Q: What does CCSD(T)//ωB97X-D3(BJ) give for the process e⁻ + Fe(CO)₃(PH₃) → Fe(CO)₃⁻ + PH₃ (DEA, gas phase) (remark: not checked against measurements; some of this molecule's thresholds have a large triples correction; a ground state's spin is unsure; spin-contaminated)?
A: The thermodynamic threshold energy at 0 K is -0.37 eV.

Task: estimate the DD-PBE0 on HSE06 geometries result for a gold atom occupying a titanium lattice site in tetragonal TiSrO₃ (charge -2, spin 1/2, about C1 symmetry) (remark: this charge is never the stable one; some of the distortion may be the host's own).
Answer: net spin magnetization summed over all Au sites 0.54 electrons, net spin magnetization summed over all O sites 0.36 electrons, net spin magnetization summed over all Sr sites -0.01 electrons and net spin magnetization summed over all Ti sites 0.10 electrons

Q: What does ωB97M-V//ωB97X-D3(BJ) give for the gas-phase ion-pair formation e⁻ + Fe(chd)(CO)3 → Fe(chd)(CO)2⁻ + CO⁺ + e⁻ (chd: 1,3-cyclohexadiene) (remark: not checked against measurements; the double hybrid and the other functionals disagree)?
A: The thermodynamic threshold energy at 0 K is 14.45 eV.

Task: estimate the r²SCAN with a full core hole result for an O atom (neighbours Zn at 1.93 Å (which has 5 O), Zn at 1.95 Å (4 O), Ga at 2.05 Å (5 O), In at 2.47 Å (4 O); 3.47 Å from the defect) at an O vacancy (charge 0; the missing O was bonded to 1 In, 1 Ga and 1 Zn; nearest metals Ga at 1.5 Å, In at 1.8 Å, Zn at 2.5 Å, Ga at 3.3 Å and Ga at 3.5 Å) in amorphous In-Ga-Zn oxide (In:Ga:Zn = 1:4:1) (remark: such values missed their lab check; a learned potential made the glass).
Answer: O K-edge absorption onset shift relative to the same atom without the defect -0.41 eV and centre-of-gravity shift of the O K-edge absorption spectrum with respect to the same atom in the defect-free cell 0.06 eV

Q: What does ωB97M-V/SMD//B3LYP-D4 give for the second intermediate in the aqueous cleavage of the Si-H bond of Si(CH3)3-H (a cluster model of hydrogen-rich SiC or SiCO) by F⁻ (3 further explicit waters, etchant at 1 mol/L, associative path; at this point: with the bond broken and a new group on the center)?
A: The partial charge on the central Si from IAO population analysis is 1.65 e, the IAO partial charge of the leaving hydrogen atom is -0.58 e and the Wiberg bond order (WBO) of the new silicon–fluorine bond is 0.58.

Task: estimate the transition-state theory on rev-vdW-DF2 with r²SCAN+rVV10's prefactor result for a lone germanium adatom on monolayer MoTe₂ (remark: the same calculation in r2SCAN+rVV10 missed its lab check on barriers; functionals disagree on its spin).
Answer: site-to-site jump frequency per path along the easiest direction at 25 °C 9.8e+09 s⁻¹

Task: estimate the r²SCAN+rVV10 result for the reaction GaCH3(g) + H* → GaH(CH3)* (insertion in a surface bond) at a surface Ge atom on Ge(001) surface with a 2×1 surface unit cell and H termination (2.56 nm² cell).
Answer: transition-state interatomic distance of the Ga–Ge bond made in the reaction 2.96 Å, transition-state interatomic distance of the Ga–H bond made in the reaction 1.64 Å, TS bond length of the Ge–H bond that is cleaved 1.96 Å and lower bound on the imaginary frequency of the transition state 484 cm-1

Q: What does HSE06 on r²SCAN geometries give for an O atom (bonded to 3 In and 1 Zn; 3.25 Å from the defect) at interstitial H (charge +1; as a hydroxyl; nearest metals Zn at 2.4 Å, In at 2.6 Å, In at 2.7 Å, In at 2.7 Å and Zn at 3.0 Å) in amorphous ternary oxide containing indium and zinc in a mole ratio of 2 to 1 (remark: such values missed their lab check; a learned potential made the glass; includes a lasting rearrangement of the glass)?
A: The ¹⁷O quadrupole coupling constant (C_Q) is 1.87 MHz.

Q: What does hybrid DFT (HSE06) give for the silver interstitial in zinc-blende InSb?
A: The nearest-neighbour Ag–Sb distance, charge state +1 is 2.87 Å.

Task: estimate the transition-state theory with Eckart tunneling on PW6B95-D3(BJ)//ωB97X-D3(BJ) result for Co(tmeda)Cl₂ + NH₂ → Co(CH₃N(CH₃)CH₂CHN(CH₃)CH₃)Cl₂ + NH₃ in the gas phase (tmeda: tetramethylethylenediamine) (remark: not checked against measurements; spin-contaminated).
Answer: base-10 logarithm of the limiting high-pressure rate constant k_∞ in cm³ molecule⁻¹ s⁻¹ at 100 °C -11.8, base-10 logarithm of the limiting high-pressure rate constant k_∞ in cm³ molecule⁻¹ s⁻¹ at 200 °C -12.2, base-10 logarithm of the limiting high-pressure rate constant k_∞ in cm³ molecule⁻¹ s⁻¹ at 300 °C -12.4 and base-10 logarithm of the limiting high-pressure rate constant k_∞ in cm³ molecule⁻¹ s⁻¹ at 400 °C -12.6

Q: What does LAK on r²SCAN geometries give for an O atom (bonded to 2 In and 1 Zn; to 3 In and 1 Zn without the defect; 3.37 Å from the defect) at an O vacancy (charge +2; the missing O was bonded to 1 In and 2 Ga; nearest metals Ga at 1.7 Å, Ga at 2.2 Å, In at 2.3 Å, Zn at 3.1 Å and In at 3.3 Å) in a-In–Ga–Zn–O with cation ratio In:Ga:Zn = 2:1:1 (remark: such values missed their lab check; a learned potential made the glass; includes a lasting rearrangement of the glass)?
A: The ¹⁷O quadrupole coupling constant (C_Q) is 2.83 MHz.

Task: estimate the r²SCAN molecular dynamics result for the recoil ejection of NH3 from the surface of reconstructed amorphous Si₃N₄ with NH₂ and NH, plus 3.4 HCl per nm² (kick along the outward normal to the group NH3 as a whole, which has 1 N-Si bond to the surface and whose N lies 2.00 Å below the highest atom, 1.16 nm² cell at 0 K, one trajectory after a recoil of 4.206 eV) (remark: may be off, as the trajectory didn't conserve energy well; a learned potential made the glass).
Answer: magnetic moment summed over the atomic spheres of the NH₃ at 125.02 fs 0.00 Bohr magnetons